Computed values

Compound	Space group	Theory	Result
allabogdanite (Fe2P)	Pnma	r²SCAN	plasma frequency ωp 1.55 eV; RMS Fermi velocity 2.11 ×10⁵ m/s; ρλ 51.0 ×10⁻¹⁶ Ω m²; smallest principal plasma frequency 1.52 eV; maximum Drude plasma frequency 1.57 eV; resistivity–mean free path product along the best axis 48.6 ×10⁻¹⁶ Ω m²
Pt₃Bi₂Se₂ (platinum bismuth selenide)	I2₁3	r²SCAN	Pt 5d PDOS at EF (states/eV/Pt atom) 0.14; Bi 6s PDOS at EF (states/eV/Bi atom) 0.024; Bi 6p PDOS at EF (states/eV/Bi atom) 0.37; Se 4p PDOS at EF (states/eV/Se atom) 0.094
NiCu₃ intermetallic	Pm3̄m	r²SCAN	average atomic basin volume of nickel from Bader analysis 11.4 Å^3; average atomic basin volume of copper from Bader analysis 11.1 Å^3
Na₂ReF₇ (sodium rhenium fluoride)	C2/c	r²SCAN	mean Re spin moment together with the spin it induces in its surroundings 2 Bohr magnetons
Zr₂PdN (zirconium palladium nitride)	Cmcm	r²SCAN	44 component of the elastic stiffness tensor in Voigt notation 49.1 GPa; 55 component of the elastic stiffness tensor in Voigt notation 90.1 GPa; 66 component of the elastic stiffness tensor in Voigt notation 45.2 GPa
Li2PuF6	P-31m	r2SCAN+U	plutonium 6d occupation number per atom 1.1; band center ε_6d − E_VBM of occupied Pu states -3.82 eV; plutonium 5f occupation number per atom 4.6; band center ε_5f − E_VBM of occupied Pu states -1.20 eV; fluorine 2p occupation number per atom 5.6; band center ε_2p − E_VBM of occupied F states -2.99 eV
K₃NS₂O₆·H₂O	P1̄	r²SCAN	45 component of the elastic stiffness tensor in Voigt notation 1.5 GPa; 46 component of the elastic stiffness tensor in Voigt notation -0.5 GPa; 56 component of the elastic stiffness tensor in Voigt notation -0.5 GPa
KAgYBr5	C2/c	r2SCAN with spin–orbit coupling	valence-band spin splitting Δv 0.00 meV; valence-band spin-splitting strength αv 0.00 eV Å; conduction-electron spin splitting 0.00 meV; linear spin-splitting coefficient of the conduction band 0.00 eV Å
CsK₂InBr₆ (cesium potassium indium bromide)	R3	r2SCAN+rVV10	hole effective mass mh* in the (001) plane 15 m_e; hole eff. mass (c direction) 11 m_e
C₂₁H₁₆N₂	P1̄	r2SCAN+rVV10 shifted to the HSE06 gap	zero-frequency electronic refractive index 1.80; high-frequency dielectric constant ε∞ 3.26; refractive index at 589 nm 1.85; double refraction at long wavelengths 0.184; double refraction for 589 nm light 0.203; Abbe no. 23
BaCoZnP (barium cobalt zinc phosphide)	P4/nmm	r2SCAN+rVV10	mean atomic volume 21.4 Å³/atom
LaPd₂PtSi (lanthanum palladium platinum silicide)	I4mm	r²SCAN	Pd quadrupolar coupling constant CQ (absolute value) 57.9 MHz; highest-frequency Pd NQR line 16.5 MHz; zz component of the Si electric-field-gradient tensor in its principal axis system -2.41 ×10²¹ V/m²; asymmetry parameter η of the Si EFG tensor 0.00
blödite (Na₂Mg(SO₄)₂·4H₂O)	-	r²SCAN	bulk-to-shear modulus ratio 1.66; speed of sound (longitudinal) 5.48 km s⁻¹; shear wave velocity 3.17 km s⁻¹; mean sound velocity vm 3.51 km s⁻¹; T_Debye 489 K; minimum lattice thermal conductivity 1.4 W/(m K)
MnPt₅Ga intermetallic	P4/mmm	r²SCAN	average atomic basin volume of manganese from Bader analysis 9.6 Å^3; average atomic basin volume of platinum from Bader analysis 18.0 Å^3; average atomic basin volume of gallium from Bader analysis 10.3 Å^3
CaNiGe	P4/nmm	r²SCAN	L* value 75; a* (CIELAB colour) -7; CIELAB yellow-blue coordinate b* 11; C* (CIELAB color) 13
C1 Cl2 Dy1 Gd1	P3m1	r2SCAN+rVV10	NV (300 K) 3.7e+20 cm⁻³; splitting between the top valence band and the next same-spin band 0.00 eV; absolute VBM↑–VBM↓ separation 0.07 eV
Tl3Sn2TaSe6	C2/m	r2SCAN+rVV10	average Bader charge of Tl 0.55 e; average Bader charge of Sn 1.01 e; average Bader charge of Ta 1.87 e; average Bader charge of Se -0.92 e
AgFeCr₂O₈ (silver iron chromium oxide)	P3̄m1	r2SCAN+U	average Bader charge of Ag 0.82 e; average Bader charge of Fe 2.05 e; average Bader charge of Cr 2.22 e; average Bader charge of O -0.92 e
CsRbF₃ (cesium rubidium fluoride)	Cm	r²SCAN	hole effective mass along [100] 18 m_e; hole effective mass along b 28 m_e
LiAuS (lithium gold sulfide)	Fddd	r2SCAN shifted to the HSE06 gap	index of refraction along a at a wavelength of 589 nm 2.77; refractive index along the b axis at 589 nm 2.81; refractive index nc at 589 nm 2.68
ScTi₂InC (scandium titanium indium carbide)	P4/mmm	r²SCAN	formation energy from the elements -0.67 eV atom⁻¹
Pt₃GaSi₂ (platinum gallium silicide)	P2₁/m	r²SCAN	average Bader charge of Pt -1.06 e; average Bader charge of Ga 0.75 e; average Bader charge of Si 1.21 e
K₂NaUBr₆ (potassium sodium uranium bromide)	P2₁/c	r2SCAN+U	potassium 3p occupation number per atom 6.0; band center ε_3p − E_VBM of occupied K states -14.16 eV; uranium 6d occupation number per atom 1.7; uranium 5f occupation number per atom 3.2; band center ε_5f − E_VBM of occupied U states -0.09 eV; bromine 4p occupation number per atom 5.5
C3 N2 Zr8	C2/m	r²SCAN	reflectivity for light of wavelength 450 nm 40 %; reflectivity for light of wavelength 550 nm 49 %; reflectivity for light of wavelength 633 nm 53 %; reflectivity for light of wavelength 650 nm 53 %
BaGe (barium germanide)	Cmcm	r²SCAN	L* value 70; a* (CIELAB colour) 1; CIELAB yellow-blue coordinate b* -4; C* (CIELAB color) 4
F1 Mn5 O9	P1	r2SCAN+U+rVV10	electron effective mass at 4° from the b axis 1.3 m_e; electron effective mass me* at 11° from the (001) normal 1.8 m_e; electron m* at 13° relative to the a axis 2.9 m_e
TaAuAl	I4mm	r²SCAN	Al quadrupolar coupling constant CQ (absolute value) 3.53 MHz; highest-frequency Al NQR line 1.06 MHz
HgNiPuO₆ (mercury nickel plutonium oxide)	C2/c	r2SCAN+U	formation energy from the elements -1.41 eV atom⁻¹
TaW₄Mo intermetallic	P3̄m1	r²SCAN	N(EF) including spin-orbit coupling 0.36 per eV per atom
Y₂TiIr₄Ga₃ intermetallic	P4̄m2	r²SCAN	reflectivity for light of wavelength 450 nm 51 %; reflectivity for light of wavelength 550 nm 49 %; reflectivity for light of wavelength 633 nm 48 %; reflectivity for light of wavelength 650 nm 48 %
CaNi4Al8	I4/mmm	r²SCAN	nickel 3d occupation number per atom 8.9; band center ε_3d − EF of occupied Ni states -2.31 eV; aluminum 3p occupation number per atom 2.4; band center ε_3p − EF of occupied Al states -3.89 eV
La1 S1 Se2	Cmcm	r2SCAN+rVV10	44 component of the elastic stiffness tensor in Voigt notation 15.3 GPa; 55 component of the elastic stiffness tensor in Voigt notation 64.0 GPa; 66 component of the elastic stiffness tensor in Voigt notation 15.2 GPa